First-principles data

Hf$_{2}$SeTe$_{3}$ (space group P3m1, #156) / PBE+D3(BJ) / mass per unit volume 8.139 g cm⁻³ / average nearest-neighbor distance 2.819 Å / lattice parameter a 3.791 Å / lattice parameter c 13.42 Å / avg. NN distance at the Hf site (6 neighbors) 2.838 Å
YLuO$_{3}$ (space group R$\bar{3}$c, #167) / PBE / mass per unit volume 7.384 g cm⁻³ / average nearest-neighbor distance 2.172 Å / lattice parameter a 5.825 Å / lattice parameter c 14.32 Å / avg. NN distance at the Y site (3 neighbors) 2.167 Å
wurtzite MgTe / PBEsol / mass per unit volume 3.775 g cm⁻³ / average nearest-neighbor distance 2.788 Å / lattice parameter a 4.562 Å / lattice parameter c 7.413 Å / avg. NN distance at the Mg site (4 neighbors) 2.789 Å; vs observed: density 3.86 g/cm³ (wurtzite, calculated density), a = 4.53, c = 7.38 Å (wurtzite)
Ga$_{3}$AlAs$_{4}$ (space group Pc, #7) / PBEsol / mass per unit volume 4.833 g cm⁻³ / average nearest-neighbor distance 2.461 Å / lattice parameter a 6.962 Å / cell length b 8.053 Å / lattice parameter c 6.963 Å / interaxial angle β in the conventional cell 109.4 °